DFT results

With DD-RSH-CAM, we obtain for Si_i in ordered InAs0.25P0.75 (P-43m, cubic) (an ordered alloy) (remark: this charge state isn't settled) a r_min(Si–P), charge state q = +2 of 2.45 Å.
Calculations on Si_B in cubic boron phosphide with DD-RSH-CAM (remark: this charge state isn't settled) yield a r_min(Si–P), charge state q = +1 of 2.15 Å, a Si displacement from the ideal lattice site, charge state +1 of 0.02 Å, a r_min(Si–P), charge state q = 0 of 2.14 Å and a Si displacement from the ideal lattice site, charge state 0 of 0.00 Å.
With r2SCAN+rVV10, we obtain for Si_i in zinc-blende indium(III) phosphide (F-43m, cubic) a r_min(Si–P), charge state q = +2 of 2.41 Å.